Calculated properties

r2SCAN meta-GGA gives MgGa2SSe3 (P1, triclinic) (+2% uniaxial strain along [001]) an energy relative to the unstrained cell of 1.695 meV/atom and a uniaxial stress, positive in tension of 1.176 GPa.

GGA-PBEsol predicts that In4NPBi2 (P3m1, trigonal) has a volume of 26 Å³ per atom.

rVV10 gives C4H10F4GeS2 (P21/c, monoclinic) (at 4.5 GPa) (remark: doubtful: two programs disagree under rVV10) a mean electron effective mass of 3.51 electron masses.

HSE06 hybrid DFT gives Zr2TaCu3 (P4/mmm) a calculated band gap of 0.0 eV.

rVV10 gives C3H3P7S3 (P-1, triclinic) a volume of 18 Å³ per atom.

MACE-MPA-0 (machine-learned potential) predicts that NaMnVF6 (P312) has a lowest optical phonon at the zone centre (negative if imaginary) of 101.0 cm⁻¹.

HSE06 hybrid DFT predicts that MgCd5Se6 (P-62m, hexagonal) has a density of 5.387 g/cm³, a mean distance to the nearest neighbour of 2.632 Å, a lattice constant a of 7.938 Å, a lattice constant c of 5.988 Å and a mean distance from the Cd site to its 5 nearest neighbours of 2.792 Å.

N12-SX predicts that Mg3FeO4 (Cmmm) (remark: not the ground state) has a hole mass (harmonic mean over directions) of 5.256 m_e and a largest spin moment on one atom of 3.580 μB.

HSE12s gives Hf5In3 (Cmmm) a density of states within about 0.2 eV of the Fermi level of 0.596 states/eV per atom.

PET-OMat-S (machine-learned potential) predicts that Pb2MgSbAs (Cmc21) has a volume of 30 Å³ per atom.

HSE06+D3 predicts that GaAlSe2 (P-6m2, hexagonal) (-3% biaxial strain in the (0001) plane) has a lattice constant a of 3.637 Å, a lattice constant c of 16.83 Å, a density of 4.387 g/cm³, a mean distance to the nearest neighbour of 2.418 Å, a shortest distance from Al to its first shell of neighbours of 2.413 Å and a longest distance from Al to its first shell of neighbours of 2.574 Å.

MS1 predicts that ScAlGe (Cmcm) (remark: doubtful: it includes the strain energy of another functional's geometry) has a formation energy of -0.6 eV per atom.

GGA-PBEsol predicts that Heusler FeCo2In (Fm-3m, cubic) has an elastic constant C12 of 159.7 GPa, an elastic constant C44 of 101.6 GPa, a largest spin moment on one atom of 2.840 μB, a Poisson's ratio (Hill average) of 0.334, a longitudinal speed of sound in a polycrystal of 5.440 km/s and a transverse speed of sound in a polycrystal of 2.717 km/s.

DFT-LDA gives MnBPb (P21/m) a calculated band gap of 0.0 eV.

PET-OMAD-S (machine-learned potential) gives BaW2O6 (P-31m) a lowest optical phonon at the zone centre (negative if imaginary) of 69.23 cm⁻¹.

HSE06 hybrid DFT predicts that BaBi2PdO5 (P4/mbm) has a calculated smallest direct gap of 2.781 eV and a median energy of the optical transitions of 6.395 eV.